DFT results

We ran DFT (r2SCAN) on Ca2Ni3Ge2 (calcium nickel germanide) (R-3m, No. 166) and found that its formation energy per atom is -0.23 eV/atom.
When LiCr4MoS8 (lithium chromium molybdenum sulfide) (P2/m, No. 10) is calculated with DFT (r2SCAN), the magnetization M is 0.00 μB per atom.